Calculated properties

At the GGA-PBE level, P_Ge in ordered Sn0.375Si0.125Ge0.5 (P-43m) (25% P) (remark: doubtful) shows a density of states within about 0.4 eV of the Fermi energy of 0.289 states/eV per atom. At the GGA-PBEsol level, the (10-10) surface plane of AuCuSn2 intermetallic (P-3m1) (7.3 Å film) shows a density of states within about 0.2 eV of the Fermi energy of 0.591 states/eV per atom. At the PBE+D3(BJ) level, a sheet of GeCrTe3 (R-3) (2 layers) shows a largest single-site spin moment (m_max) of 2.814 Bohr magnetons. At the RPBE level, Hf5TiN6 (P-3m1) shows a second-order elastic constant C33 of 405.7 GPa, a second-order elastic constant C44 of 180.8 GPa and a Poisson's ratio (Hill) of 0.244. According to r²SCAN, the (001) surface of Ru (Fm-3m) (9.4 Å film) has a calculated energy band gap of 0.00 eV. Experimentally, bulk Ru (phase not stated) has a band gap of 0 eV (a metal, no gap). According to SevenNet-0 (machine-learned potential), neutral V_Ba (site 1 of 2) in Ba3HfPb2O9 (barium hafnium lead oxide) (P4/mmm) (30-atom cell, from the pure elements) has an energy of formation of 8.18 eV. At the vdW-DF-cx level, rutile-type RuO2 shows a density of states within about 0.4 eV of the Fermi energy of 0.661 states/eV per atom. At the r²SCAN level, Mo2CSi(100) surface (Pmn2_1) (6.0 Å film) shows a density of states within about 0.2 eV of the Fermi energy of 0.422 states/eV per atom. According to LDA, neutral V_Mg (site 3 of 3) in Mg5ZnS6 (magnesium zinc sulfide) (Cmmm) (24-atom cell) has a calculated largest energy gap near the Fermi level of 1.928 eV and a calculated HOMO-LUMO gap of 0.000 eV. At the optB88-vdW level, ordered WS0.25Se1.75 (P3m1) shows a calculated largest energy gap near the Fermi level of 0.730 eV and a calculated HOMO-LUMO gap of 0.730 eV. At the GGA-PBEsol level, neutral V_In in ordered Sc0.4In0.2Al0.4N (R-3m) (40-atom cell) shows an average displacement of first-nearest-neighbor atoms away from the defect site of 0.086 Å and a displacement d_max of the most displaced host atom of 0.098 Å. According to WC, TaV2Co6Ni3 intermetallic (R-3m) has a density of states within about 0.4 eV of the Fermi energy of 0.869 states/eV per atom, a spin polarization near the Fermi level of -16.59 % and a largest single-site spin moment (m_max) of 0.409 Bohr magnetons. At the BLYP level, neutral Si_Ge (site 4 of 4) in ordered Ge0.8Si0.2 (P-1) (30-atom cell) shows a calculated HOMO-LUMO gap of 0.019 eV. According to AM05, C_B in FeCoB (iron cobalt boride) (Fmmm) (25% C) has a density of states within about 0.4 eV of the Fermi energy of 0.866 states/eV per atom, a spin polarization near the Fermi level of -39.58 %, a total magnetization of the cell of 12.4 Bohr magnetons and a largest single-site spin moment (m_max) of 2.014 Bohr magnetons. According to optB86b-vdW, cubic SiP2(001) surface (5.7 Å film) has a calculated energy band gap of 0.00 eV. Measurements on bulk SiP2 (phase not stated) find a band gap of 2.0 eV. At the LDA level, Ca3Ag3As2P (P-62c) (remark: doubtful: it includes the strain energy of another functional's geometry) shows an enthalpy of formation of -0.86 eV per atom. According to r2SCAN+D3(BJ), Bi_Mo (site 1 of 2) in ordered W0.25Mo0.75S2 (Imm2) (1 in 6) has an a of 3.272 Å, a lattice constant b of 24.35 Å, a c-axis length of 5.684 Å, a ⟨d⟩ from the doped site to its 6 NNs of 2.611 Å and a lattice volume change on a per-atom basis of 5.493 %. According to SevenNet-0 (machine-learned potential), neutral In_B (site 2 of 2) in ordered In0.5Ga0.5BN2 (I-4) (32-atom cell, from the pure elements) has an energy of formation of 4.92 eV. At the GGA-PBEsol level, the (001) surface plane of YNbO4 (yttrium niobium oxide) (P2/c) (7.9 Å film) shows a surface energy σ of 0.99 J m⁻². According to rVV10, a (0001) film of Ni2In3 (about 11 Å thick) has a density of states within about 0.2 eV of the Fermi energy of 0.494 states/eV per atom. According to LDA, Sc2OSSe (P6_3mc) has an electron effective mass of 0.44 m0. According to GGA-PBEsol, a neutral Si vacancy in GeSiO4 (P21) (24-atom cell) has an average displacement of first-nearest-neighbor atoms away from the defect site of -0.253 Å and a displacement d_max of the most displaced host atom of 0.636 Å. According to PBE+D3(BJ), neutral V_Mo (next to 3 S and 3 Te) in TiMo3S4Te4 (P3m1) (36-atom cell) has a density of states within about 0.4 eV of the Fermi energy of 0.551 states/eV per atom. At the PET-OMAD-S (machine-learned potential) level, Hf2VC3 (hafnium vanadium carbide) (P2/m) shows a compression modulus of 260 GPa.